Calculated properties

silver [Fm-3m], migration of the C interstitial / r2SCAN+rVV10 on rescaled r2SCAN geometries (remark: the same calculation in r2SCAN missed its lab check on diffusivities) / classical energy barrier to three-dimensional migration (no ZPE) 0.88 eV / migration energy Em for three-dimensional diffusion including r2SCAN ZPE 0.86 eV
wurtzite gallium nitride [P6_3mc], interstitial Ta atom, net spin 0 μB at charge +3 and 1 μB at charge +2 / HISS (remark: the same atoms are lower as another defect; such values missed their lab check) / vertical emission energy for radiative capture of an electron by the defect in charge state +3 0.85 eV / vertical optical ionization energy, electron to the conduction band, initial charge state +2 2.25 eV / vertical transition energy for radiative hole capture, initial charge state +2 1.81 eV / vertical photoionization energy for hole emission from charge state +3 3.21 eV
Ga3-coordinated Se that takes the place of an N dangling-bond atom near the interface of Si3N4 deposited on polar-face Al0.25Ga0.75N, 1.0 Å into the Al0.25Ga0.75N from interface 2, the N face, (000-1), of Al0.25Ga0.75N against Si3N4 / HISS (remark: one site in one model; shallow levels aren't counted) / thermodynamically stable charge state for EF at the Al0.25Ga0.75N valence band maximum 2 e / equilibrium charge state with EF at the conduction band edge of Al0.25Ga0.75N 0.00 e
hexagonal 4H-SiC(11-20), initially bare, with H adsorbed at 14.9 per nm², removal of one surface atom as SiH(g), 1.07 nm² cell / rev-vdW-DF2//r2SCAN+rVV10 (remark: not checked against measurements; an upper bound) / energy of removal at the most favourable site found, using surface ligands where any are needed 9.00 eV
baddeleyite (zirconia), Pt substitutional on Zr, net spin 1 μB at charge -1 and 0 μB at charge -2, in a metastable form at charge -2 / HISS (remark: one charge is never the lowest (negative U); the host also self-traps holes; such values missed their lab check) / PL band width W(0 K) for hole capture by the -2 state 0.55 eV
h-boron nitride, Si–vacancy defect pair (Si_B–v_N), at the measured lattice, charge +1, spin 1/2, about C2 symmetry, nucleus: N with 2 B at 1.44 to 1.47 Å and 1 Si at 1.71 Å, 2.83 Å from the atom with the most spin, mean of 2 alike / HSE06 / PAW-sphere p spin population of the atom 0.015 electrons
amorphous In-Ga-Zn-O (In:Ga:Zn = 4:1:1), O atom (bonded to 1 In and 2 Zn; 3.34 Å from the defect) at an O vacancy (charge +2; the missing O was bonded to 2 In and 1 Ga; nearest metals In at 2.3 Å, Ga at 2.6 Å, In at 2.8 Å, Zn at 3.0 Å and In at 3.8 Å) / HSE06 on r2SCAN geometries (remark: such values missed their lab check; a learned potential made the glass) / C_Q(¹⁷O) 5.81 MHz
hexagonal lanthanum oxide, Ni substitutional on La, net spin 3 μB at charge 0 and 2 μB at charge -1 / DD-r2SCAN (remark: the host also self-traps holes; from an extrapolated curve; such barriers missed their lab check, and real ones can be far lower) / classical hole trapping barrier from configuration-coordinate potential energy curves, defect charge -1 before capture 0.08 eV
CH3CHI adsorbed on Rh(111) already carrying 9.9 F adatoms per square nanometre, 1.01 nm² cell / optB88-vdW//rev-vdW-DF2 (remark: the same calculation in rev-vdW-DF2 missed its lab check on clean surfaces; an adsorbed state may be short-lived) / formation energy relative to CH4(g), HI(g) and H2(g) 0.10 eV
ordered Ga0.5Al0.5Sb [P-4m2], interstitial Li atom, an ordered alloy, in the growth that favours it most, with chemical potentials relative to the elements of -0.88 eV for Li / r2SCAN+rVV10 with HSE06 band edges (remark: a lower state may be missing; not checked against measurements) / defect formation energy ΔHD,q (q = +1, EF = EV) -0.14 eV / formation energy with the Fermi level at midgap 0.41 eV
zinc-blende aluminum arsenide [F-43m], C–Si defect pair (C_As–Si_Al), charge 0, atom: Al with 1 C at 2.08 Å and 3 As at 2.51 to 2.54 Å, 2.1 Å from the defect / r2SCAN ΔSCF (remark: such values missed their lab check, which had only other elements; one k-point can split like atoms by about 0.3 eV) / Al 2p binding energy shift with respect to the pristine bulk 0.19 eV / initial-state Al 2p binding-energy shift with respect to the pristine crystal 0.12 eV / final-state term of the Al 2p CLS (referenced to the defect-free bulk) 0.07 eV
GaSb (F-43m) with Mg on 1.56% of the Ga sites (2.7×10²⁰ cm⁻³), periodic array of neutral dopants, at the undoped r2SCAN+rVV10 lattice, no spin-orbit coupling / r²SCAN (remark: not checked against measurements) / M_rms·V_cell for dopant scattering of holes (q = 0.45 Å⁻¹, states 0.22 eV from Ev) 42 eV Å³
Si2Cl6* splitting into 2 SiCl3* on Si-terminated TaSi2(10-12) precovered with 15.7 F per nm², 1.53 nm² cell / optB88-vdW//rev-vdW-DF2 (remark: the same calculation in rev-vdW-DF2 missed its lab check on clean surfaces' barriers; the surface itself rearranges; the layer rearranges into a lower form than its reference; the layer has a lower arrangement that the search missed; the barrier may be far too high, as the path may not begin at the reactant's lowest pose; counts from the reactant's rearranged layer; the top may be too high, as its layer is in a higher form than the reactant's; the search may have missed a lower arrangement of the layer; may include a further rebuilding of the surface; further bonds break past the saddle) / reaction barrier measured from the adsorbed reactant 4.07 eV
α-cristobalite SiO2(101) with a surface Cl concentration of 4.9 × 10¹⁴ atoms/cm², etch step (*O)3SiCl + HF(g) + H2O(g) → (*O)2SiClF + *OH + H2O(g) (HF breaking the Si-O back bond, with H2O as the proton's relay), 1.63 nm² cell / HSE06-D3(BJ)//r2SCAN+rVV10 with a ωB97M-V cluster correction (remark: r2SCAN+rVV10 missed its lab check on barriers; the product is barely a minimum) / reverse activation energy relative to the adsorbed products -0.01 eV
zircon-type hafnium silicate, B–Y defect pair (B_Si–Y_Hf), charge 0, Cs symmetry, local vibrational mode: the highest of 3 / r²SCAN / fractional contribution of the defect's boron atom to the kinetic energy of the mode 0.62 / mode kinetic energy fraction on O at 1.38 Å from the defect B atom (higher value of 2 such neighbors) 0.16 / mode kinetic energy fraction on O at 1.38 Å from the defect B atom (lower value of 2 such neighbors) 0.15 / vibration angle of the defect's B atom with respect to the c-axis 90 deg
N-decorated O vacancy near the interface of amorphous SiO2 on amorphous InGaZnO4, 6.3 Å into the amorphous InGaZnO4 from interface 2 / TASK (remark: one site in one model; shallow levels aren't counted; includes a wider rearrangement of the stack; a more oxidized form may be more stable; its depth differs with its charge) / preferred charge state for a Fermi level at the valence band top of amorphous InGaZnO4 5 e / q(EF = E_CBM), a-InGaZnO4 -1 e
IGZO [P2/m], Ga–Zn defect pair (Ga_Zn–Zn_Ga), with its cations ordered, net spin 1 μB at charge +1 and 0 μB at charge 0, in a metastable form at charge 0 / HISS (remark: the carrier changes its orbital on the way; such barriers missed their lab check, and real ones can be far lower) / classical barrier to electron trapping by the defect in charge state +1, from configuration-coordinate curves 0.71 eV / ΔEb for e⁻ capture (Marcus), initial charge state +1 0.94 eV / Marcus hole-capture barrier, q = 0 0.03 eV
product complex of the gas-phase ligand exchange Co(tmeda)Cl2 + SiH2I2 → Co(tmeda)ClI + SiH2ClI, quartet; tmeda: tetramethylethylenediamine / PW6B95-D3(BJ)//ωB97X-D3(BJ) (remark: not checked against measurements) / enthalpy relative to the separated reactants at 298 K -55.2 kJ/mol
uncharged 180° domain wall in an SnS-type monolayer of Sn2SSe (Sn and S above, Sn and Se below), started between two rows, two walls per 6 cells / LDA (remark: not checked against measurements; the wall may be at a saddle, and functionals differ widely) / domain wall energy (negative if stripe domains are favored) 7.63 meV/Å / ratio of the peak polar displacement between domain walls to that of the monodomain layer 0.52
antiparallel bilayer of CdI2-type ZnBr2 on SnSe2 in AbC CbA stacking, sites lettered from the bottom, anions in capitals, strained to a common lattice / rev-vdW-DF2 (remark: not checked against measurements; sensitive to the choice of valence shells) / energy difference relative to the AbC AcB stacking configuration 65.17 meV per unit cell / vdW gap d_vdW (atomic plane to atomic plane) 3.826 Å
aqueous conversion of [WO(C2HO4)(C2O4)2(H2O)]⁻ (pentagonal bipyramidal, singlet, ligand bound by 5 carboxyl O, protonated at carboxyl O) to [WO2(C2HO4)(C2H2O4)(C2O4)]⁻ (octahedral, singlet, ligand bound by 4 carboxyl O, protonated at carboxyl O ×3), balanced by liquid water; ligand, in any protonation state: oxalate / LC-ωPBE-D3(BJ)/SMD//B3LYP-D4 with no outer waters (remark: not checked against measurements) / standard Gibbs energy difference (products − reactants) at 25 °C -5.6 kJ/mol
N on C's site with added H near the interface of nitrided SiO2 on the polar faces of 4H-SiC, 6.4 Å into the 4H-SiC from interface 1, the Si face, (0001), of 4H-SiC against nitrided SiO2 / HSE06 (remark: one site in one model; its depth differs with its charge; not checked against measurements) / BE vs. free H atom (EF at 4H-SiC VB edge, positive = bound) 1.23 eV
a shorted capacitor of wurtzite Al0.67Sc0.33N (0001) between Ti-ended TiN(111) electrodes, 8 cation planes thick, ordered alloy with zigzag chains of the rarer cation, rock-salt TiN strained to fit the film, abrupt single-domain model, with Ru in place of the metal of the electrode's first plane at its top interface, at the top electrode / PBEsol on r2SCAN+rVV10 geometries (remark: the same calculation in r2SCAN+rVV10 missed its lab check; the electrode is strained by up to 5.6%; an electrode reconstructed; includes any change in the interface's bonding) / switching-induced shift of the electron injection barrier (P away from minus toward the electrode) -0.08 eV
gas-phase reaction Al(Me-amd)Cl2 → AlCl2 + Me-amd, Me-amd: N,N'-dimethylacetamidinate / a collision-limit estimate on CCSD(T)//PBE0-D3(BJ) with Lindemann falloff (remark: not checked against measurements; the program warned about an electronic state) / log k upper limit (base 10, k in s⁻¹) at 300 °C and 100 Pa N2 -27.1
clean Al(111) single-crystal surface, ordered monolayer of the phosphonic acid C18H39O3P (R-PO(OH)2 → RPO3* + H2, R = octadecyl), 4.15 molecules per nm², 2 per cell / rev-vdW-DF2 / total number of gauche linkages in the tails 0 per cell / ⟨N_bonds⟩ (molecule–surface) 3 per molecule / mean d(O_mol–Al_surf) 1.86 Å
6-atom Sn nanocluster on a single-layer 1T-HfS2 nanosheet, lowest form found, unreacted with the surface / PBEsol (remark: the same calculation in r2SCAN+rVV10 missed its lab check; the program warned about an electronic state) / Eb/n relative to isolated gas-phase atoms (positive = bound) 2.98 eV
gas-phase ion-pair formation e⁻ + SnMe3(iPr) → SnMe3⁻ + iPr⁺ + e⁻ / CCSD(T)//ωB97X-D3(BJ) (remark: not checked against measurements) / thermodynamic energy threshold E_thr at 0 K 8.53 eV
bare AlN(11-20), reaction Ga(C2H5)3(g) → Ga(C2H5)2* + C2H5* (dissociative adsorption; Ga(C2H5)2 goes to the N atom and C2H5 to the Al atom) at two bonded surface atoms (bare Al and bare N), 1.07 nm² cell / HSE06-D3(BJ)//r2SCAN+rVV10 (remark: r2SCAN+rVV10 missed its lab check on barriers; a lower path may exist) / energy barrier relative to the adsorbed reactants 0.48 eV / ΔE‡ relative to separated reactants -2.53 eV / activation barrier for the reverse reaction 0.05 eV
Ni(CH2CHCH2)(CH2CHCH) on the Ni/Si-terminated NiSi(010) surface (b < a < c setting) / r2SCAN+rVV10//rev-vdW-DF2 (remark: the same calculation in rev-vdW-DF2 missed its lab check) / reaction energy of formation from solid nickel, gaseous CH4 and gaseous H2 4.64 eV
homogeneous gas reaction in which Co(CH2CHCH2)(CO)3 and TiCl4 swap ligands to yield CoCl(CO)3 and Ti(CH2CHCH2)Cl3 / r2SCAN-D4//ωB97X-D3(BJ) (remark: not checked against measurements) / enthalpy of the singlet transition state for step 1 of 2 relative to the separated reactants at 298 K 93.0 kJ/mol
amorphous In-Zn oxide (In:Zn = 5:1), In atom (neighbours O at 2.15, 2.21, 2.21, 2.25, 2.28 and 2.32 Å; nearest metal Zn at 3.23 Å; 6.36 Å from the defect) at an O vacancy holding one H (charge 0; as H on metal; the missing O was bonded to 4 In; nearest metals In at 1.8 Å, In at 2.4 Å, In at 2.7 Å, In at 2.7 Å and Zn at 3.4 Å) / LAK on r2SCAN geometries (remark: a learned potential made the glass; it may ionize in a larger cell; this form is never the stable one in HSE06) / site-projected s spin magnetisation (PAW sphere) 0.002 electrons / atomic p spin population (PAW sphere) 0.001 electrons / l = 2 spin population in the atom's PAW augmentation sphere 0.000 electrons
monoclinic hafnium oxide, Si–W defect pair (Si_Hf–W_Hf), charge -1, spin 1/2, about C1 symmetry, nucleus: Si with 3 O at 1.67 to 1.70 Å, part of the defect, 4.2 Å from the atom with the most spin / PBEsol on HSE06 geometries (remark: may be spin-contaminated; the isotropic part lacks core polarization) / A_iso(²⁹Si) 1544 MHz / ²⁹Si anisotropic hyperfine parameter b (with A∥ = a + 2b) 50.2 MHz